{"compound": "Mo(110) with adsorbed SiH(CH3)2", "method": "RPBE//rev-vdW-DF2", "remark": "the same calculation in rev-vdW-DF2 missed its lab check", "ΔE_form with CH4, SiH4 and H2 gases as the energy reference [eV]": -0.23}